Computed values

## GaAl2PAs2 [P3m1, #156], S_As center (next to 4 Al), 1 in 8
DFT (PBE) results
calculated largest gap near EF: 1.164 eV
calculated highest occupied to lowest unoccupied eigenvalue gap: 0.000 eV

## Fe2Co [R32, #155]
DFT (PBEsol) results
cell length a: 4.198 angstrom
c-axis length: 11.56 angstrom

## SrNbO3 [C2/m, #12], N_O center (4-fold site), 1 in 18
DFT (LDA) results
average DOS within approximately ±0.4 eV of the Fermi level: 0.226 states/eV per atom

## rock-salt SrS [Fm-3m], (001) surface, 17.9 Å film
DFT (r2SCAN) results
conduction band minimum below the vacuum level: 1.94 eV

## LiC(100) [Immm, #71], 9.1 Å film
HSE06@PBE results
calculated E_gap: 4.66 eV

## Sn3ZnO4 [Pmm2]
PBE+D3(BJ) results
calculated lowest direct bandgap: 1.689 eV

## TaNbFe4Al2(11-20) [R-3m, #166], 4.2 Å film
DFT (PBE) results
remark: doubtful
average distance from each atom to its closest neighbor: 2.409 angstrom
film thickness measured between the outermost atomic centers: 2.283 angstrom
shortest interatomic contact: 2.371 angstrom

## BeTiCTe [R3m, #160], V_Be^{0} center, 28-atom cell
DFT (PBEsol) results
average displacement of first-nearest-neighbor atoms away from the defect site: 0.346 angstrom
maximum atomic displacement in the host lattice: 2.129 angstrom